First-principles data

Ta3Fe4AlSb2 [P3m1], (10-14) surface, no spin by DFT-r2SCAN (remark: may be polar) → surface energy per unit area 2.43 J m⁻²
Ba3Mg4Si4(100) surface [No. 71] by DFT-r2SCAN → surface energy per unit area 0.69 J m⁻²
IrSiP [Pmn21], (111) surface by DFT-r2SCAN (remark: may be polar) → surface energy per unit area 1.71 J m⁻²
PtTe4(11-1) surface [No. 12] by r²SCAN+rVV10 → surface energy per unit area 0.38 J m⁻²
Al3Lu2Os(10-10) surface [No. 194] by DFT-r2SCAN → surface energy per unit area 1.76 J m⁻²
SrLa2Cu2O7 [I4mm], (110) surface by DFT-r2SCAN → surface energy per unit area 1.19 J m⁻²
Ga2GeN4Zn(102) surface [No. 121] by DFT-r2SCAN → surface energy per unit area 2.03 J m⁻²
BiISe2Sr4(001) surface [No. 139] by DFT-r2SCAN → surface energy per unit area 0.33 J m⁻²
Al2CaMgN6Si2(010) surface [No. 1] by DFT-r2SCAN (remark: may be polar) → surface energy per unit area 1.92 J m⁻²
PrRhTe(110) surface [No. 216] by DFT-r2SCAN → surface energy per unit area 0.86 J m⁻²
LaO (lanthanum monoxide) [No. 164], (10-10) facet by r²SCAN+rVV10 → surface energy per unit area 0.99 J m⁻²
VRu2Ir2 [C2/c], (51-2) surface by DFT-r2SCAN → surface energy per unit area 2.90 J m⁻²
Ca6Pd2Ru(21-30) surface [No. 189] by DFT-r2SCAN → surface energy per unit area 0.63 J m⁻²
Pt5Sb3(010) surface [No. 55] by DFT-r2SCAN (remark: perhaps lowered by a distortion) → surface energy per unit area 0.49 J m⁻²
CdF3H2NZn(100) surface [No. 4] by DFT-r2SCAN → surface energy per unit area 0.48 J m⁻²
Cu2Li2Pt3(130) surface [No. 72] by DFT-r2SCAN → surface energy per unit area 1.20 J m⁻²
Ni2ZnGe3 [R3m], (11-23) surface, no spin by DFT-r2SCAN → surface energy per unit area 1.15 J m⁻²
ArHgXe34(10-11) surface [No. 187] by r²SCAN+rVV10 → surface energy per unit area 0.07 J m⁻²
Al2CoPt2(107) surface [No. 139] by DFT-r2SCAN → surface energy per unit area 1.83 J m⁻²
SeSiZn(010) surface [No. 31] by DFT-r2SCAN → surface energy per unit area 0.38 J m⁻²
FePd13(310) surface [No. 12] by DFT-r2SCAN → surface energy per unit area 1.67 J m⁻²
K2Li3GaSe4 [Ibam], (001) surface by DFT-r2SCAN → surface energy per unit area 0.26 J m⁻²
GaIr4Zn3(110) surface [No. 229] by DFT-r2SCAN → surface energy per unit area 2.02 J m⁻²
Al9CsMg7N16Sr3(3-10) surface [No. 1] by DFT-r2SCAN (remark: may be polar) → surface energy per unit area 1.27 J m⁻²